Within r2SCAN, a nitrogen substitutional on oxygen next to a hafnium substitutional on gallium in beta-gallium oxide [C2/m] (charge 0, at a 4-fold site of O and a 6-fold site of Ga, C1 symmetry, local vibrational mode: the only one, mainly a stretch of Ga-N) (remark: its lab check passed, but had no case like this; may lie within the host's longitudinal optical band) is found to have a harmonic ¹⁴N → ¹⁵N isotope shift for the defect N atom of -17.9 cm⁻¹ and a harmonic isotopic shift on replacing a nearby ¹⁶O with ¹⁸O of -3.8 cm⁻¹.
The hydrogen interstitial in magnesium oxide (at the global minimum of its migration energy profile) was studied in r2SCAN (remark: not checked against measurements), where its principal value of the isotropic elastic dipole tensor, P, for q = -1 and EF = E_VBM (positive = expansive) equals 11.6 eV.
Within r2SCAN with HSE06 band edges, the molybdenum interstitial in wurtzite beryllium oxide [P63mc] (remark: a lower state may be missing; less sure for a partly filled d or f shell; the host's gap may be too narrow) is found to have a transition level ε(0/+1) measured from the VBM of 6.25 eV, a transition level ε(0/+1) measured down from the CBM of 3.31 eV, a transition level ε(−2/0) measured from the VBM of 8.22 eV and a transition level ε(−2/0) measured down from the CBM of 1.35 eV.
Within ωB97M-V/SMD//B3LYP-D4, the two-HF pathway for Al–N cleavage in the Al(OH)2(H2O)-NHAl(OH)2(H2O) model of AlN in aqueous solution (3 extra explicit H2O, [preassociated etchant] = 1 M, via initial coordination of the entering group to the metal) (remark: this method missed its lab check; includes the metal's uptake of water; the metal may hold too few waters; forms with a further bridge, which can be much lower, were left out) is found to have a reactant complex (RC) electronic energy relative to infinitely separated reactants of -92.7 kJ/mol, an electronic energy of TS1 (Al–F bond formation and H transfer) relative to the separated reactants of -78.6 kJ/mol, an electronic energy of INT1 (scissile bond intact, new group other than water bound to the metal) relative to the isolated reactants of -150.1 kJ/mol, a relative electronic energy of TS2 (Al–F bond forming, separated reactants = 0) of -109.3 kJ/mol, an IM2 electronic energy vs. isolated reactants (non-water ligand added to metal, target bond unbroken) of -202.3 kJ/mol and a ΔE_elec of the product complex vs. separated reactants of -212.7 kJ/mol.
Within PBEsol ΔSCF on r2SCAN+rVV10 geometries, a surface Si atom (bonded to 3 Si, and to Si of the adsorbate; 0.2 Å below the adsorbate-free surface's top heavy atom) beside reacted SiMe3(NHSiMe3) (split into C3H9Si (on Si) and C3H10NSi (on Si)) on Si(100)-p(2×2) (clean, buckled dimers) (adsorbed at an areal density of 0.85/nm²) (remark: its lab check passed, but had no case like this; other products may be lower) is found to have a Si 2p3/2 binding energy (referenced to the vacuum level of the adsorbate-free surface, calibrated to one measured line) of 104.23 eV and a silicon 2p3/2 core-electron binding energy shift (ΔCEBE) from the same level in the substrate of -0.11 eV.
Within LAK on r2SCAN geometries, a Zn atom (bonded to 4 O; 2.41 Å from the defect) at an O vacancy holding one H (charge -1; as H on metal; the missing O was bonded to 4 Zn; nearest metals Zn at 1.3 Å, Zn at 1.7 Å, Zn at 1.7 Å, Zn at 2.8 Å and In at 3.3 Å) in amorphous In-Zn oxide (In:Zn = 1:3) (remark: such values missed their lab check; a learned potential made the glass; it may ionize in a larger cell; metals trap two of the electrons, and in HSE06 such forms are almost never as stable as charge +1; includes a lasting rearrangement of the glass) is found to have a ⁶⁷Zn quadrupolar coupling constant C_Q of 31.7 MHz.
An In atom (neighbours O at 2.06, 2.09, 2.17, 2.19 and 2.24 Å; nearest metal Ga at 2.71 Å; 4.98 Å from the defect) at an O vacancy (charge +1; the missing O was bonded to 1 Ga and 3 Zn; nearest metals Zn at 1.8 Å, Zn at 1.8 Å, Zn at 2.1 Å, Ga at 2.7 Å and In at 3.5 Å) in a-InGaZnO (In:Ga:Zn = 1:2:1) was studied in r2SCAN (remark: a learned potential made the glass; it may ionize in a larger cell; this form is never the stable one in HSE06), where its s-projected atomic spin population (PAW sphere) equals 0.005 electrons, its l = 1 projected spin population in the atom's PAW augmentation sphere equals 0.001 electrons and its l = 2 spin population in the atom's PAW augmentation sphere equals 0.000 electrons.
a single Al adatom at a close-packed step of Cu(100) was studied in RPBE (remark: the same calculation in r2SCAN+rVV10 missed its lab check on metal adatoms), where its adatom adsorption energy at the lower step edge, referenced to the isolated atom (negative if bound) equals -3.413 eV.
Within HSE06, the lithium interstitial in gallium arsenide (most favourable atomic arrangement for each defect charge) is found to have a principal value of the isotropic elastic dipole tensor, P, for q = +1 and EF = E_VBM (positive = expansive) of 4.1 eV.
A Zn atom (bonded to 4 O at 1.92 to 2.19 Å) in amorphous InGaZnO4 (cooled at 270 K/ps) (defect-free, quenched sample 3) was studied in r2SCAN (remark: such values missed their lab check; a learned potential made the glass), where its ⁶⁷Zn quadrupolar coupling constant C_Q equals 28.6 MHz and its quadrupolar asymmetry equals 0.33.
The removal of one surface atom as SiBr4(g) on initially bare Si0.5Ge0.5(100), with buckled dimers (p(2×2)), after adsorbing 6.5 Br per nm² (1.23 nm² slab cell) was studied in RPBE//r2SCAN+rVV10 (remark: not checked against measurements; an upper bound; one random arrangement of the alloy), where its E_rem, lowest value among the sites found, any ligands sourced from the surface equals 1.84 eV.
CsCl-type IrAl(110) with one Cl adatom per surface cell (slab cell with in-plane area A = 101 Å^2) was studied in r2SCAN + Boltzmann transport (remark: this method missed its lab check on pure metals; a wider cell would probably scatter more), where its 1 - p (0 for a specular surface) equals 0.320, its thickness-normalized surface resistivity contribution, Δρ·t per surface, thick film, current-direction average equals 13.91 μΩ cm nm, its surface-scattering contribution to the resistivity–thickness product per surface, thick-film limit, current along [001] equals 5.65 μΩ cm nm, its surface-scattering contribution to the resistivity–thickness product per surface, thick-film limit, current along [1-10] equals 21.92 μΩ cm nm, its non-specular (diffuse) scattering cross section per defect equals 7.3 Å² and its Δ(ρt) relative to the clean surface, per defect per nm² equals 3.17 μΩ cm nm.
N on O's site next to a vacancy of O in monoclinic ZrO2 [P21/c] (charge 0, spin 1/2, on the O site with 4 Zr at a mean 2.21 Å and the O site with 3 Zr at a mean 2.09 Å, about C1 symmetry, nucleus: Zr with 6 O at 2.08 to 2.28 Å and 1 N at 2.21 Å, 6.23 Å from the atom with the most spin) was studied in HSE06 (remark: hardly checked against measurements for such a metal; much of the isotropic part may be the PAW potential's error; the isotropic part is numerically unsure by about 3 MHz; the orbital term is left out, and may be large; the isotropic part lacks core polarization), where its isotropic ⁹¹Zr HFCC equals -10.3 MHz.
the gas-phase reaction W(NEt2)5 → WH(NEt2)4 + EtN=CHMe was studied in r2SCAN-D4//PBE0-D3(BJ) (remark: not checked against measurements), where its ΔH^‡(298 K), single step equals 142.3 kJ/mol.
Within harmonic transition-state theory on RPBE//rev-vdW-DF2, Si2H6* → 2 SiH3* on Si-precovered Mo(110) (10.7 Si/nm²) (slab cell with a surface area of 1.12 nm²) (remark: the reactant is unbound in this method, so this means little) is found to have a 200 °C forward rate constant, log10(k/s⁻¹) of 2.7, a 300 °C forward rate constant, log10(k/s⁻¹) of 4.3 and a 400 °C forward rate constant, log10(k/s⁻¹) of 5.4.
A boron substitutional on silicon in low quartz (silica) (overall spin moment 1 μB when the defect charge is 0, 0 μB when it is -1) was studied in r2SCAN (remark: such values missed their lab check), where its Franck–Condon energy EFC in final charge state 0, from the ground-state geometry of initial charge state -1 equals 0.56 eV and its Franck–Condon energy EFC in final charge state -1, from the ground-state geometry of initial charge state 0 equals 2.43 eV.